β-phase Si3N4(0001) at coverages of 6.0 NH2 nm⁻² and 6.0 NH nm⁻², reaction N-H* + N-Zr(NMe2)3* → (N)2Zr(NMe2)2* + HNMe2 (later ligand exchange; following N-H* + Zr(NMe2)4 → N-Zr(NMe2)3* + HNMe2; the grafted Zr is bonded to one NH and one NH2 of the surface), cell area 1.50 nm² by r²SCAN+rVV10 (remark: may be largely strain) → length of the new Zr-N bond in the product 2.23 Å